Simulation summary

the gas-phase dissociative ionization e⁻ + Rh(NMe2)3 → Rh(NMe2)2 + NMe2⁺ (rearranged) + 2 e⁻ by B2GP-PLYP-D3(BJ)//ωB97X-D3(BJ) (remark: not checked against measurements) -> thermochemical onset at 0 K 8.47 eV
dissociative electron ionisation of isolated Ge(GeH3)Cl3 (products: GeCl3, GeH3⁺, 2 e⁻) by CCSD(T)//ωB97X-D3(BJ) (remark: not checked against measurements) -> thermochemical onset at 0 K 10.93 eV